1. Y2C3N6 (C2/m, monoclinic), (001) biaxial strain, ε = -1.2%: PET-OMat-S (machine-learned potential) volume 12.7 Å³ per atom
2. Sn2Au2Ag2SrBaSe8 (P2, monoclinic): DFT (PBEsol) volume 27.0 Å³ per atom
3. ordered La3Ga0.75Al0.25 (P4/mmm, tetragonal): HSE12+SOC volume 31.0 Å³ per atom
4. PdSc2Sb3 (P-4m2, tetragonal), (001) biaxial strain, ε = -1.5%: r2SCAN meta-GGA volume 22.4 Å³ per atom
5. PbCs2F2I4 (I4/mmm, tetragonal): HSE06 hybrid DFT volume 43.1 Å³ per atom
6. PdHf (P4/nmm, tetragonal), (110) biaxial strain, ε = -3%: PET-OMat-S (machine-learned potential) volume 17.8 Å³ per atom
7. IrRu (P-3m1, trigonal), (0001) biaxial strain, ε = -1%: vdW-DF volume 14.5 Å³ per atom
8. GeI3 (R-3, rhombohedral), (10-10) biaxial strain, ε = -1.5%: PBEsol+D3 volume 37.8 Å³ per atom
9. AlNi2Mn (P4/mmm, tetragonal): DFT-LDA volume 11.2 Å³ per atom
10. IrAl (P213): PET-OMat-S (machine-learned potential) volume 14.3 Å³ per atom
11. CuAg2Co3 (C2/m, monoclinic): SevenNet-0 (machine-learned potential) (remark: doubtful: it relaxed to a cell whose proportions differ from the given one's by over 8%) volume 13.3 Å³ per atom
12. Ag2Cr (Cmcm, orthorhombic): SevenNet-0 (machine-learned potential) (remark: not the ground state) volume 17.5 Å³ per atom